Calculated properties

We ran r²SCAN, with independent particles on Fe3Pd4Cu (space group P4/mmm) and found that its imaginary part of the film's refractive index at 248 nm is 2.18 and its refractive index n of the film at 248 nm is 1.32.
When tetragonal Au3Pd2Y3 (space group P4/mmm) is calculated with r²SCAN, with independent particles, the imaginary part of the film's refractive index at 248 nm is 2.24 and the refractive index n of the film at 248 nm is 2.32.